Simulation summary

crystal  symmetry  case  theory  remark  result
AuAlSe2  Ibam  As on Se's site  r²SCAN+rVV10 with HSE06 band edges  -  E(0/-1) - E_VBM 0.07 eV; E_CBM - E(0/-1) 1.97 eV
hafnium(IV) iodide (HfI4)  C2/c  substitutional Zr on the Hf site, in the growth that favours it most  r²SCAN+rVV10 with HSE06 band edges  -  formation energy (E_F = E_g/2) 0.21 eV
CdZn4Te4Se  Imm2  (0 1 0) slab, outermost layer Te, subsurface Zn and CdSe, from the bulk band edges  r²SCAN+rVV10  -  electron affinity (EA) 3.90 eV
ordered Bi2Se0.5S2.5  C2/m  (1 1 -2) slab, outermost layer Bi2S2, subsurface SeS, from the bulk band edges  r²SCAN+rVV10  -  electron affinity (EA) 4.44 eV
ThCr2Si2-type SmIr2Si2  -  dilute P solute  DFT (r2SCAN)  it replaces Si  heat of solution ΔH_sol at the solubility limit 0.25 eV; volume change ΔV -2.3 Å³ per solute atom
γ-manganese(II) sulfide  -  (21-30) slab, outermost layer MnS, subsurface MnS, from the bulk band edges  DFT (r2SCAN)  -  ionisation energy 6.12 eV
NbCoRuPt  Pmmm  (1 0 0) slab, outermost layer NbPt, subsurface CoRu  DFT (r2SCAN)  -  electron work function 4.78 eV
Mg2AsN3  Cmc21  N antisite on the As site, in equilibrium with the phases into which the crystal would decompose  r²SCAN with HSE06 band edges  -  formation energy at the VBM for charge state +4 3.37 eV; formation energy at the VBM for charge state +3 3.41 eV; formation energy at the VBM for charge state +1 4.15 eV; formation energy at the VBM for charge state 0 5.67 eV; formation energy at the VBM for charge state -1 8.71 eV; formation energy at the VBM for charge state -2 12.08 eV
magnesia (MgO)  -  interstitial B (B_{i}) diffusion, charge state +3  RPA+ on HSE06's orbitals  this method missed its lab check  activation energy for 3D migration 2.60 eV
MgHg3S4  P-43m  Hg vacancy, in the growth that favours it most  r²SCAN+rVV10 with HSE06 band edges  further charges may be stable  formation energy (E_F = E_g/2) 1.90 eV
Ba3SiO5  I4/mcm  interstitial H  hybrid DFT (HSE06)  -  E(+1/-1) - E_VBM 3.53 eV; E_CBM - E(+1/-1) 1.48 eV
beta-gallium(III) oxide  -  Be–Mg defect pair (Be_{Ga}–Mg_{Ga})  DFT (r2SCAN)  -  E_bind (Be_{Ga}^{0} + Mg_{Ga}^{0} -> (Be_{Ga}–Mg_{Ga})^{0}, positive if bound) 0.20 eV; E_bind (Be_{Ga}^{0} + Mg_{Ga}^{-1} -> (Be_{Ga}–Mg_{Ga})^{-1}, positive if bound) 0.13 eV; E_bind (Be_{Ga}^{-1} + Mg_{Ga}^{-1} -> (Be_{Ga}–Mg_{Ga})^{-2}, positive if bound) -0.37 eV